compound & symmetry & system & theory & remark & result \\
\hline
LiAg2SbSe4 & #82 & - & GW (G0W0 from HSE06) & - & calculated energy gap between occupied and unoccupied states 1.280 eV \\
Ag2ClBr(100) surface & #42 & 16.8 Å slab & AM05 & - & electron affinity 4.22 eV \\
LiCuIn2Se4 & I-42m & Sn substituting for In, 1 in 8 & r²SCAN & - & substitution energy 1.36 eV \\
PbFe2P4O14 & #2 & substitutional S impurity at the O site (site 1 of 7), 1-in-28 replacement & HSE & not the ground state & calculated widest band gap in the vicinity of the Fermi level 3.126 eV; calculated energy gap between occupied and unoccupied states 3.126 eV; total spin magnetic moment of the cell 20 μB; largest local spin magnetic moment μ_spin 4.229 μB \\
intermetallic Sc3Pt2Au & #123 & - & GGA-PBEsol & - & density of states within about 0.4 eV of the Fermi energy 0.664 states/eV per atom \\
Y6ScGaN8 (yttrium scandium gallium nitride) & #166 & neutral Y-site vacancy (site 2 of 3), 48-atom simulation cell & HSEsol & doubtful: the moment doesn't fit the electron count, so bands are partly filled on this k-mesh & calculated widest band gap in the vicinity of the Fermi level 1.125 eV; calculated energy gap between occupied and unoccupied states 0.000 eV; total spin magnetic moment of the cell 2.333 μB; largest local spin magnetic moment μ_spin 0.285 μB \\
intermetallic CoPdAu2Sn4(010) surface & #12 & 4.1 Å slab & WC & - & vacuum work function 4.36 eV \\
Ba4Ca5Se3Te6 & #5 & - & PET-MAD-S 1.6 (machine-learned potential) & - & Voigt–Reuss–Hill shear modulus 21.88 GPa; VRH Young's modulus 55.18 GPa; highest Γ-point phonon frequency of the simulation cell 211.1 cm^-1; Ca3SeTe2–Ba3SeTe2 mixing energy (P-3m1 endmembers as reference) 46.21 meV per atom; Hill-averaged Poisson ratio 0.261; polycrystalline longitudinal elastic wave velocity v_l 3.831 km/s \\